Simulation summary

With LDA, we obtain for a (1 1 0)-oriented surface of NbRu₂V (P4/mmm) (t_film = 8.2 Å) a D(E) averaged from about 0.2 eV below to about 0.2 eV above EF of 1.101 states/eV per atom.

With r2SCAN+SOC, we obtain for HgS₂Sn (P1̄) a D(E) averaged from about 0.2 eV below to about 0.2 eV above EF of 0.326 states/eV per atom.

With PBEsol, we obtain for the (100) surface of BaAg2SiSe2Te2 (C2) (3.7 Å film) a specific surface energy of 0.26 J/m^2.

Calculations on a Ta substitutional on Ti (site 2 of 2) in C₄GaTi₈ (C2/m) (1 of 16 replaced) with HSE06 yield a D(E) averaged from about 0.4 eV below to about 0.4 eV above EF of 0.395 states/eV per atom.